DFT results

With r²SCANh, we obtain for Rb4Hf4Ge3O16 [No. 7] a computed least direct gap of 4.81 eV, a density of 4.68 g/cm³ and an energy above competing phases of 22 meV/atom.

Calculations on ScMgPt2 [P4/mmm] with r²SCAN+rVV10 yield a formation energy of -1.1 eV/atom.

Calculations on Si2B2O7 [No. 31] with DFT-HSE06 yield a computed least direct gap of 8.33 eV.

Calculations on BaSrB12O8N8 [No. 5] with DFT-HSE06 yield a volume of 11 Å³/atom.